Computed values

We ran r2SCAN on hydrogen at the Σ11 (332)[11̄0] symmetric tilt boundary of body-centered cubic Mo (areal solute density 1/0.93 nm⁻²) (remark: not checked against measurements) and found that its free-surface segregation energy, ΔE_seg^FS, relative to interstitial solute in bulk Mo, for the lowest-energy site on either fracture surface (negative = segregation favored) is -1.41 eV. We ran r²SCAN+rVV10 on wurtzite-type GaN with zinc substituted on 16.7% and silicon on 16.7% of the cation sites ((0001) film, +2% biaxial strain, one Ga₃₂Zn₈Si₈N₄₈ SQS, single-domain) and found that its clamped-ion piezoelectric constant e33 is -0.76 C/m², its e33 (internal-strain contribution) is 1.77 C/m² and its C33 (clamped-ion) is 450 GPa.